According to DFT (r2SCAN), V substituting for Al at a mixed (a+c) threading dislocation in AlN in P6_3mc, hexagonal (slip vector 1/3⟨11-23⟩, slip plane (1-100), line sense [0001], minimum-energy core found, single defect in a cell 10.0 Å long along the line) has a shortest interatomic distance from V in the bulk crystal (charge state 0) of 1.97 angstrom, a Lowdin charge of V, bulk defect in charge state 0 of 1.22 e, a Hirshfeld-projected atomic moment of vanadium in the bulk for defect charge 0 of 1.73 μB and a V_rel in bulk (charge state 0) of 3.6 Å^3.